## tetragonal AlGaTe2 (P4/nmm), (4,4) superlattice
DFT-PBEsol results
cell volume per atom: 24.5 A^3/atom

## monoclinic Mo2NiPt (P2/m), (2,2) superlattice
DFT-r2SCAN results
calculated band gap: 0.00 eV

## orthorhombic SSc2Zn (Cmcm)
DFT-r2SCAN results
density of states within about 0.4 eV of the Fermi energy: 0.571 states/eV per atom

## trigonal Cs6Se5Te (P31m)
mBJ results
directional harmonic mean hole mass ⟨1/m_h*⟩⁻¹: 2.259 mₑ
50th-percentile optical transition energy: 7.075 eV